Calculated properties

* polar o-phase (Pca21) Hf0.5Zr0.5O2 (101) film with 8 layers of metal ions and vacuum on both sides, c-axis polarization, Hf and Zr occupying alternate planes, 1×2 lateral cell, adsorbed OH⁻ on the positive face and H⁺ on the negative face, each at a coverage of 1 per 74 Å²: r2SCAN+rVV10 (remark: the same calculation in HSE06 missed its lab check; sensitive to the arrangement of H; the k-mesh can miss a band edge) ionisation energy (from the bulk band edge, polarization's positive face) 6.18 eV, ionisation energy (from the bulk band edge, polarization's negative face) 6.88 eV
* tungsten in #229, nitrogen interstitial (N_i), energetically preferred site, N with 6 neighboring W: r2SCAN (remark: rough, from a coarse k-mesh) relaxation volume 7.5 Å³
* bare NiSi(010), in the setting Pnma, whose b is the shortest axis, Cl atom (bonded to Si) of intact adsorbed SiHCl3, coverage 0.89 per nm²: r2SCAN ΔSCF on r2SCAN+rVV10 geometries (remark: not checked against measurements; the thin slab distorts; the surface is metastable, as it has a lower form; at best metastable, as a reacted form is lower) core-level Cl 2p3/2 binding-energy shift (relative to Cl bonded to Si in gaseous SiHCl3, after adding the adsorbate-free surface's work function) -2.67 eV, initial-state part of the Cl 2p3/2 shift (relative to Cl bonded to Si in gaseous SiHCl3, after adding the adsorbate-free surface's work function) -0.41 eV, final-state (screening) part of the Cl 2p3/2 shift (relative to Cl bonded to Si in gaseous SiHCl3, after adding the adsorbate-free surface's work function) -2.26 eV
* gas-phase fragmentation of PO2I⁺ to O⁺ and neutral POI: ωB97M-V//ωB97X-D3(BJ) (remark: not checked against measurements) dissociation energy at 0 K 8.10 eV
* monoclinic ZrO2 in P21/c, Rh on Zr's site, net spin 1 μB at charge -4 and 0 μB at charge -5, in a metastable form at charge -4: DD-r2SCAN (remark: one charge is never the lowest (negative U); it has rearranged away from the named sites) transition level above valence band (-4/-5) 4.98 eV, transition level below conduction band (-4/-5) 1.03 eV
* reaction [Ni(CH2N5)(H2O)5]⁺(aq) ⇌ [Ni(CH2N5)(OH)(H2O)4](aq) + H⁺(aq), ligand, in any protonation state: 5-aminotetrazolate: LC-ωPBE-D3(BJ)/SMD//B3LYP-D4 with no outer waters and a literature proton hydration energy (remark: the same calculation in ωB97M-V/SMD missed its lab check; the method's mean absolute error on like measurements is 4.1 log units) pKa at 25 °C 13.4
* HfN in Fm-3m, dissolved Li, rich limits set by the pure elements or spontaneous vacancies, ignoring other compounds: r2SCAN (remark: this method missed its lab check) equilibrium activation energy of diffusion by Hf vacancies, from its most stable site (Hf-rich) 4.58 eV, equilibrium activation energy of diffusion by Hf vacancies, from its most stable site (N-rich) 3.70 eV
* cell of 16 MgO formula units in the NaCl structure with 2 Be substituting for Mg, one quasirandom P1 structure, (111) film strained to match the NbN lattice in plane: LDA (remark: not checked against measurements) strain energy relative to the stress-free cell 99.3 meV per formula unit, mean in-plane stress (positive if tensile) 15.2 GPa, imposed biaxial strain (positive if tensile) 5.32 %
* GePdY in #44, at the r2SCAN equilibrium geometry, lattice constants ordered a < c < b: LAK + Boltzmann transport with a constant relaxation time (remark: the same calculation in r2SCAN missed its lab check on Hall coefficients for a constant mean free path; so anisotropic that a polycrystal's value can lie far from the mean) ordinary weak-field Hall coefficient at 295 K (negative if electron-like) (field along a) 8.03 ×10⁻¹⁰ m³/C, ordinary weak-field Hall coefficient at 295 K (negative if electron-like) (field along b) 14.4 ×10⁻¹⁰ m³/C, ordinary weak-field Hall coefficient at 295 K (negative if electron-like) (field along c) 11.0 ×10⁻¹⁰ m³/C, ordinary weak-field Hall coefficient at 295 K (negative if electron-like) (averaged over directions) 11.2 ×10⁻¹⁰ m³/C
* gaseous ZrF2(NMe2)⁻, singlet, anion of: (dimethylamido)difluorozirconium: ωB97X-D3(BJ) Zr-F distance (center to ligand) 1.959 Å, Zr-N distance 2.055 Å, F-Zr-F angle 126 degrees, F-Zr-N angle 117 degrees
* InGaZnO4 with an amorphous structure, Ga atom (bonded to 4 O; to 5 O without the defect; 2.11 Å from the defect) at an O vacancy holding one H (charge +1; as H on metal; the missing O was bonded to 1 In and 2 Ga; nearest metals Ga at 1.9 Å, Ga at 2.1 Å, In at 2.3 Å, Zn at 2.8 Å and Zn at 3.1 Å): HSE06 on r2SCAN geometries (remark: such values missed their lab check; a learned potential made the glass; includes a lasting rearrangement of the glass) quadrupole coupling C_Q of ⁷¹Ga 20.6 MHz
* single Rh adatom on 1 ML pseudomorphic Rh/Cu(111): RPBE (remark: not checked against measurements; the program warned about an electronic state; the added element's arrangement is assumed) hopping diffusion barrier in the easiest direction 0.134 eV